DFT results

C on O's site next to Si on Hf's site in monoclinic HfO2 in P21/c (charge -2, on the O site with 4 Hf at 2.14 to 2.25 Å, atom: C with 1 Si at 1.84 Å and 3 Hf at 2.24 to 2.30 Å, part of the defect) was studied in r²SCAN, where its QTAIM atomic charge of C in the ground state equals -2.10 e.
Within r2SCAN on r2SCAN+rVV10 geometries, a C atom (in C14H17Ru; bonded to 2 H and C, and to Ir of the surface) of the adsorbed product of the step Ru(EtCp)2 → C14H17Ru* + H* (Ru(EtCp)2 dissociates at a C-H bond of an ethyl's CH3) on Ir(111) with a quarter monolayer of O adsorbed at fcc hollows in a (2×2) pattern (adsorbate coverage of 0.98 per nm²) (remark: the product may have lower forms) is found to have a Q_Bader of C (ground state) of -0.17 e, a net Bader charge of the core-ionized carbon atom, core-hole charge included of -1.05 e and a gain in QTAIM electron population of the adsorbate due to the core hole (exaggerates the charge transfer) of 0.77.
A C atom (in CH3; bonded to 3 H, and to Si of the surface) of reacted Pt(MeCp)Me3 (split into C8H13Pt (on Si) and CH3 (on Si)) on bare Si(100), with buckled dimers (p(2×2)) (coverage 0.85 per nm²) was studied in r2SCAN on r2SCAN+rVV10 geometries (remark: other products may be lower), where its Q_Bader of C (ground state) equals -0.70 e, its net Bader charge of the core-ionized carbon atom, core-hole charge included equals -1.42 e and its gain in QTAIM electron population of the adsorbate due to the core hole (exaggerates the charge transfer) equals 0.25.
A C atom (in C2H6N; bonded to 3 H and N; one of 2 alike) of the adsorbed product of the step Ti(NMe2)4 → Ti(NMe2)3* + NMe2* on clean (0001) surface of ruthenium (adsorbate coverage of 0.99 per nm²) was studied in r2SCAN on r2SCAN+rVV10 geometries (remark: the product may have lower forms), where its Q_Bader of C (ground state) equals 0.31 e, its net Bader charge of the core-ionized carbon atom, core-hole charge included equals -0.75 e, its gain in QTAIM electron population of the adsorbate due to the core hole (exaggerates the charge transfer) equals 0.64 and its range of initial-state C 1s core-level shifts among like atoms (max − min) equals 0.28 eV.
A C atom (bonded to H, C and N; 3.0 Å above the adsorbate-free surface's top heavy atom) of intact adsorbed imidazole on bare (100) face of TiN (adsorbate coverage of 0.86 per nm²) was studied in r2SCAN on r2SCAN+rVV10 geometries, where its Q_Bader of C (ground state) equals 0.56 e.
Within r2SCAN on r2SCAN+rVV10 geometries, a C atom (bonded to H and 2 O) of intact adsorbed HCOOH on bare amorphous InGaZnO4 (coverage 0.86 per nm²) (remark: one small patch, and a learned potential made the glass; at best metastable, as a reacted form is lower) is found to have a Q_Bader of C (ground state) of 1.64 e.
Within r²SCAN, the W_{i} defect in 4H-carborundum (4H polytype, charge 0, atom: C with 4 Si at 1.87 to 2.02 Å and 1 W at 2.33 Å, 2.3 Å from the defect) is found to have a QTAIM atomic charge of C in the ground state of -2.54 e and a C Bader charge variation ΔQ with respect to the perfect lattice of 0.19 e.
Within r2SCAN on r2SCAN+rVV10 geometries, a C atom (in C5H5Mg; bonded to H and 2 C; one of 3 alike) of the adsorbed product of the step N-H* + MgCp2 → N-Mg(C5H5)* + CpH on β-Si3N4(0001) (6.0 NH2/nm², 6.0 NH/nm²) (adsorbate coverage of 0.67 per nm²) (remark: the product may have lower forms) is found to have a Q_Bader of C (ground state) of -0.04 e, a net Bader charge of the core-ionized carbon atom, core-hole charge included of -1.23 e, a gain in QTAIM electron population of the adsorbate due to the core hole (exaggerates the charge transfer) of 0.10 and a range of initial-state C 1s core-level shifts among like atoms (max − min) of 0.20 eV.